{"formula": "VCoPt2", "sg": "#123", "xc": "r²SCAN", "ρλ along the worst axis [×10⁻¹⁶ Ω m²]": 11.4, "current spin polarization [%]": 46}
{"formula": "Zr4SbAsP2", "sg": "#187", "case": "121Sb nuclear gamma resonance (NGR) spectrum", "xc": "r²SCAN", "Sb isomer shift relative to InSb [mm/s]": 1.26, "quadrupole coupling eQV_zz at the Sb site [mm/s]": 2.04, "electric field gradient (EFG) V_zz at antimony nuclei [×10²¹ V/m²]": -4.65, "η of the EFG at Sb": 0.00}
{"formula": "Ca2HfRh5Si2", "sg": "#127", "xc": "r²SCAN", "D(E_F) with spin-orbit interaction [per eV per atom]": 0.27, "E_coh with spin-orbit coupling [eV atom⁻¹]": 5.46}
{"formula": "NbMoSe4", "sg": "#187", "xc": "r2SCAN+rVV10", "formation energy from the elements [eV atom⁻¹]": -0.87}
{"formula": "HgInAlTe4", "sg": "I-4", "xc": "r2SCAN+rVV10", "Hg 5d electron count per atom (filled states)": 10, "occupied Hg 5d band centre relative to the VBM [eV]": -6.73, "In 5s electron count per atom (filled states)": 1.1, "occupied In 5s band centre relative to the VBM [eV]": -5.87, "In 5p electron count per atom (filled states)": 1.8, "Al 3p electron count per atom (filled states)": 1.9}
{"formula": "Rb2NdYS4", "sg": "#10", "xc": "r2SCAN+rVV10", "cell volume per atom [Å³/atom]": 28.0}
{"formula": "Sr2OTe", "sg": "Cmcm", "xc": "r2SCAN+rVV10", "computed E_g [eV]": 2.01}
{"formula": "Ca2Mg2CuP3", "sg": "#194", "xc": "r2SCAN shifted to the HSE06 gap", "refractive index extrapolated to infinite wavelength": 2.83, "high-frequency dielectric constant ε_∞": 8.01, "refractive index at 589 nm": 3.25, "optical anisotropy Δn in the long-wavelength limit": 0.081, "birefringence at 589 nm": 0.233, "optical absorption edge at 1 μm⁻¹ (direct transitions only) [eV]": 2.27}
{"formula": "Y3Pt8Zn", "sg": "#160", "xc": "r²SCAN", "formation energy from the elements [eV atom⁻¹]": -1.01}
{"formula": "SrPt6Al12", "sg": "#166", "xc": "r²SCAN", "plasma frequency [eV]": 1.53, "RMS Fermi velocity [×10⁵ m/s]": 3.88, "ρ_0λ product [×10⁻¹⁶ Ω m²]": 88.5, "minimum plasma frequency [eV]": 1.46, "ω_p,max [eV]": 1.66, "resistivity × MFP along the best axis [×10⁻¹⁶ Ω m²]": 75.3}
{"formula": "Ba2AuF6", "sg": "#64", "xc": "r²SCAN", "b-axis hole mass m_h,b [m_0]": 2.8, "m*_h,∥c [m_0]": 11}
{"formula": "Bi2GeS4", "sg": "R-3m", "xc": "r2SCAN+rVV10", "K/μ": 1.60, "longitudinal sound velocity [km s⁻¹]": 3.48, "shear wave velocity [km s⁻¹]": 2.03, "average acoustic velocity [km s⁻¹]": 2.25, "characteristic Debye temperature Θ [K]": 232, "κ_ph,min [W/m·K]": 0.50}
{"formula": "Ba4Pd2Si21", "sg": "Ama2", "xc": "r²SCAN", "Ba-5d N(E_F) per eV per Ba atom": 0.26, "Pd-4d N(E_F) per eV per Pd atom": 0.19, "Si-3p N(E_F) per eV per Si atom": 0.15}
{"formula": "MnZn2Ga", "sg": "#123", "xc": "r²SCAN", "Mn 3d electron count per atom (filled states)": 5.9, "centre of gravity of the occupied Mn 3d states with respect to the Fermi energy [eV]": -2.74, "Zn 3d electron count per atom (filled states)": 9.9, "centre of gravity of the occupied Zn 3d states with respect to the Fermi energy [eV]": -7.87, "Ga 4s electron count per atom (filled states)": 1.5, "centre of gravity of the occupied Ga 4s states with respect to the Fermi energy [eV]": -7.17}
{"formula": "CrPd5Cu2", "sg": "#55", "xc": "r²SCAN", "distance between the nearest chromium and palladium atoms [Å]": 2.60, "distance between the nearest palladium and copper atoms [Å]": 2.65}
{"formula": "skutterudite Sn3Ir2Se3", "sg": "#148", "experiment": "density = 9.054 g/cm³ (rhombohedral, calculated from X-ray cell)", "xc": "r²SCAN", "shear modulus [GPa]": 60.8, "Young's modulus of elasticity [GPa]": 153, "Poisson's coefficient ν": 0.26, "D_calc [g/cm3]": 8.85, "bulk modulus (K) [GPa]": 104, "Ranganathan–Ostoja-Starzewski anisotropy index": 0.16}
{"formula": "MoRu3", "sg": "Pmm2", "xc": "r²SCAN", "C11 [GPa]": 524, "C12 [GPa]": 193, "C13 [GPa]": 214, "C22 [GPa]": 612, "C23 [GPa]": 186, "C33 [GPa]": 540}
{"formula": "AgW2O2F9", "sg": "#13", "xc": "r2SCAN with spin–orbit coupling", "VB spin splitting [meV]": 0.00, "linear spin-splitting coefficient for holes [eV Å]": 0.00, "magnitude of the conduction-band spin splitting [meV]": 0.00, "k-linear conduction-band spin-splitting coefficient [eV Å]": 0.00}
{"formula": "BaPd5Sb2", "sg": "#71", "xc": "r²SCAN", "average Bader volume of Ba [Å³]": 25.4, "average Bader volume of Pd [Å³]": 19.9, "average Bader volume of Sb [Å³]": 21.3}
{"formula": "TlPbInBr6", "sg": "#163", "xc": "r2SCAN+rVV10", "Tl 6s electron count per atom (filled states)": 2.0, "occupied Tl 6s band centre relative to the VBM [eV]": -3.41, "Tl 6p electron count per atom (filled states)": 0.8, "Pb 6s electron count per atom (filled states)": 2.0, "occupied Pb 6s band centre relative to the VBM [eV]": -6.51, "Pb 6p electron count per atom (filled states)": 1.3}
{"formula": "Y6Ge2BiSe3", "sg": "C2/m", "xc": "r2SCAN+rVV10", "electric field gradient (EFG) V_zz at germanium nuclei [×10²¹ V/m²]": 1.04, "η of the EFG at Ge": 0.08, "magnitude of e²qQ/h at the Ge site [MHz]": 4.92, "highest Ge NQR frequency [MHz]": 0.820, "electric field gradient (EFG) V_zz at bismuth nuclei [×10²¹ V/m²]": 4.32, "η of the EFG at Bi": 0.32}
{"formula": "Cs2TiBr4Cl2", "sg": "C2/m", "xc": "r2SCAN+rVV10", "Cs 5p electron count per atom (filled states)": 6.0, "occupied Cs 5p band centre relative to the VBM [eV]": -6.55, "Ti 3d electron count per atom (filled states)": 2.5, "Br 4p electron count per atom (filled states)": 5.5, "occupied Br 4p band centre relative to the VBM [eV]": -1.38, "Cl 3p electron count per atom (filled states)": 5.5}
{"formula": "NdYBr5", "sg": "P21/m", "xc": "r2SCAN+rVV10", "cell volume per atom [Å³/atom]": 29.6}
{"formula": "BaCaTe4", "sg": "#125", "xc": "HSE06", "computed lowest direct bandgap [eV]": 1.55, "computed band-gap energy (incl. SOC) [eV]": 0.79, "computed smallest direct gap including spin–orbit coupling (SOC) [eV]": 1.48}